Formula; Space group; System; Method; Remark; Specific surface energy [J m-2]
ZrCrGe; P-62m; (10-10)-oriented surface, 17.5 Å film; HSE06; doubtful: it includes the strain energy of another functional's geometry; 2.24
Sc₄RhGa₃; P4/mmm; (110)-oriented surface, 11.6 Å film; HSEsol; doubtful: it includes the strain energy of another functional's geometry; 1.48
Hf₂Ti₄In₂C; I4/mmm; (101)-oriented surface, 4.9 Å film; PBEsol; doubtful: the reference from which the result counts may be unsound; 1.79
CsRb₄F₅; C2/m; (010)-oriented surface, 8.0 Å film; optPBE-vdW; doubtful: it includes the strain energy of another functional's geometry; 0.43
BaAg₂Al; P6₃/mmc; (10-10)-oriented surface, 4.0 Å film; r2SCAN+SOC; doubtful: it includes the strain energy of another functional's geometry; 0.91
MgSnP; P4/nmm; (100)-oriented surface, 17.5 Å film; PBEsol; -; 0.51
La₃NPBi; P2₁/m; (001)-oriented surface, 9.3 Å film; HSE06; doubtful: it includes the strain energy of another functional's geometry; 0.62
Cs₂AgBiCl₆; I4/m; (100)-oriented surface, 3.8 Å film; HSE06; doubtful: it includes the strain energy of another functional's geometry; 0.25
Rh₂AgGa₂; P4/mbm; (100)-oriented surface, 7.1 Å film; optPBE-vdW; doubtful: it includes the strain energy of another functional's geometry; 1.66
WMoAl₂; P4mm; (110)-oriented surface, 11.4 Å film; HSE06; doubtful: it includes the strain energy of another functional's geometry; 2.08
BaRu2Ge2; Fddd; (100) surface, 9.5 Å film; PBEsol; -; 1.43
FeRh₂Al₃; P4/mmm; (110)-oriented surface, 8.3 Å film; PBEsol; -; 2.32
U₂Co₃Si; P6₃/mmc; (10-10)-oriented surface, 8.7 Å film; optPBE-vdW; doubtful: it includes the strain energy of another functional's geometry; 2.23
BaCoO₃; Cmcm; (100)-oriented surface, 8.5 Å film; HSE06; doubtful: it includes the strain energy of another functional's geometry; 0.63
Co5Pt6Cu; Cmmm; (010) surface, 5.7 Å film; PBEsol; -; 2.67
La₂PdAgGe₂; P-6m2; (11-20)-oriented surface, 6.6 Å film; WC; doubtful: it includes the strain energy of another functional's geometry; 1.33
VWMoRu; F-43m; (110)-oriented surface, 10.8 Å film; PBEsol; -; 3.01
RuIr; I41/amd; (110) surface, 5.4 Å film; PBEsol; -; 3.41
CaZnSn; P6₃mc; (10-10)-oriented surface, 16.0 Å film; r2SCAN; -; 1.25
TiSi2C3; P3m1; (11-20) surface, 9.4 Å film; PET-MAD-S 1.6+D3(BJ) (machine-learned potential); -; 2.63
Mg₂GeSiO₆; P2₁/c; (010)-oriented surface, 7.6 Å film; SevenNet-l3i5+D3(BJ) (machine-learned potential); -; 1.81
Hf6Si2P; P-62m; (10-10) surface, 6.2 Å film; PET-OMat-S (machine-learned potential); -; 2.01
TiPd₄; I4/m; (110)-oriented surface, 4.4 Å film; PET-MAD-S 1.6 (machine-learned potential); -; 1.93
IrNi5; P-62m; (10-10) surface, 15.0 Å film; HSE03; doubtful: it includes the strain energy of another functional's geometry; 1.40
SrPtSb; P-6m2; (11-20) surface, 6.8 Å film; MS-B86bl; doubtful: it includes the strain energy of another functional's geometry; 0.92
CrCo₅; Cm; (010)-oriented surface, 6.2 Å film; MEAM (force field); -; 2.01
HoAu₂; I4/mmm; (100)-oriented surface, 3.7 Å film; r2SCAN; -; 1.25
Sc₄Ru₂PdGa; R-3m; (11-20)-oriented surface, 11.4 Å film; r2SCAN; -; 1.62
CoNi₂Cu; R-3m; (11-20)-oriented surface, 6.2 Å film; r2SCAN+rVV10; -; 2.66
ScBi₂AlO₆; P2₁/c; (010)-oriented surface, 8.4 Å film; r2SCAN; -; 1.01
FrNbF₆; R-3; (11-20)-oriented surface, 4.1 Å film; PBEsol; -; 0.08
Ga2O3; Pbcn; (100) surface, 11.0 Å film; r2SCAN+D3(BJ); -; 1.61